Calculated properties

r2SCAN run on tetragonal CdAs2 (#98), Pt at the Cd position, 1-in-8 replacement finished: calculated widest band gap in the vicinity of the Fermi level = 0.361 eV, calculated HOMO-LUMO energy gap ΔEHL = 0.361 eV [expt.: undoped CdAs2 (I4122): band gap 1.0 eV (298 K)]
r2SCAN run on Ta2NbW4 (Cm), neutral Nb-on-Ta antisite (14-fold site), 28-atom cell, from the pure elements finished: ΔEf = 0.03 eV
r2SCAN run on monoclinic GaAlCd2As2S2 (#6) finished: average volume per atom = 23.9 Å³/atom
N12 run on Hf2Pt2InSb (I-42d) finished: average volume per atom = 20.7 Å³/atom
LDA run on tetragonal MoNbN (#129), neutral Nb-site vacancy, 24-atom supercell, referenced to the pure elements (remark: doubtful: it includes the strain energy of another functional's geometry) finished: ΔEf = 3.67 eV
r2SCAN run on tetragonal Ga2Fe4Mn2C (#123), Pb at the Ga position, dopant: Pb, 25% finished: unit-cell edge length a = 4.036 angstrom, lattice constant c = 6.968 angstrom, mean dopant-site bond length (CN = 12) = 2.807 angstrom, relative variation of the volume per atom = 4.635 %
r2SCAN run on tetragonal Zr4N3 (#139) finished: unit-cell edge length a = 4.579 angstrom, lattice constant c = 9.250 angstrom
r2SCAN run on tetragonal Nb2Ta (#139) finished: heat of formation = 0.00 eV atom⁻¹
r2SCAN run on tetragonal Al2Ga2SrBa (#99), Li at the Ga position (site 1 of 2), 1-in-8 replacement finished: energy of substitution = 1.47 eV
PET-MAD-S 1.6 (machine-learned potential) run on orthorhombic Ag3AsSe4 (#31) finished: heat of formation = -0.12 eV atom⁻¹
HSE12s run on Y2ZrPd9 (P4/mmm), neutral Y interstitial, 24-atom cell finished: D(E) averaged from about 0.4 eV below to about 0.4 eV above EF = 0.176 states/eV per atom
r2SCAN run on Pt2HfScSr, (100) film, ca. 9 Å thick, outermost platinum exchanged for gold finished: WF = 3.55 eV